formula  case  theory  remark  mean O Born charge Z* parallel to a [e]  mean O BEC along b [e]  mean Born effective charge Z*_cc of O [e]
rocksalt MgO with 1 Mg replaced by Be in a supercell of 16 formula units  R3m phase, no external stress, a ≤ b ≤ c in pseudocubic notation  PBEsol on r²SCAN+rVV10 geometries  not checked against measurements  -1.97  -1.97  -1.97